First-principles data

Q: What does LAK give for Ga4InMgS8 [F-43m] (uniaxial strain ∥ [111]: -3%, transverse dimensions constant)?
A: The mean density of states in a window of roughly ±0.4 eV centred on EF is 0.172 states/eV per atom.